Simulation summary

## Mn1 Ru1 Si2 (#4)
GGA-PBEsol results
mean Ru-site bond distance (CN = 13): 2.633 angstrom